Calculated properties

Calculations on interstitial S in TiAl3 (space group I4/mmm) (under 1 bar of S2, if no compound forms) with RPBE on rescaled r²SCAN geometries (remark: not checked against measurements) yield a log10 of the sulfur solubility (atoms per host atom) at 100 °C of -26.5, a log10 of the sulfur solubility (atoms per host atom) at 400 °C of -17.1 and a log10 of the sulfur solubility (atoms per host atom) at 800 °C of -12.7.
Calculations on the sulfur interstitial in hexagonal titanium (space group P63/mmc, hexagonal) (in equilibrium with S2 at 1 bar, compound phases excluded) with r²SCAN (remark: not checked against measurements; beyond the dilute limit, so only a formal value) yield a log10 of the sulfur solubility (atoms per host atom) at 100 °C of 30.4, a log10 of the sulfur solubility (atoms per host atom) at 400 °C of 14.5 and a log10 of the sulfur solubility (atoms per host atom) at 800 °C of 7.2.
Calculations on the sulfur interstitial in cubic trimolybdenum silicide (space group Pm-3n, cubic) (in equilibrium with H2S and H2 at 1 bar each, compound phases excluded) with r²SCAN (remark: not checked against measurements) yield a log10 of the sulfur solubility (atoms per host atom) at 100 °C of -81.2, a log10 of the sulfur solubility (atoms per host atom) at 400 °C of -45.9 and a log10 of the sulfur solubility (atoms per host atom) at 800 °C of -29.4.
With RPBE on rescaled r²SCAN geometries, we obtain for interstitial S in ZrSi2 (space group Cmcm) (S takes a site of Si and pushes that atom out, under 1 bar of S2, if no compound forms) (remark: not checked against measurements) a log10 of the sulfur solubility (atoms per host atom) at 100 °C of -42.4, a log10 of the sulfur solubility (atoms per host atom) at 400 °C of -25.5 and a log10 of the sulfur solubility (atoms per host atom) at 800 °C of -17.6.
Calculations on the sulfur interstitial in orthorhombic iridium monosilicide (space group Pnma, orthorhombic) (in equilibrium with H2S and H2 at 1 bar each, compound phases excluded) with r²SCAN+rVV10 on rescaled r²SCAN geometries (remark: not checked against measurements) yield a log10 of the sulfur solubility (atoms per host atom) at 100 °C of -43.5, a log10 of the sulfur solubility (atoms per host atom) at 400 °C of -25.6 and a log10 of the sulfur solubility (atoms per host atom) at 800 °C of -17.2.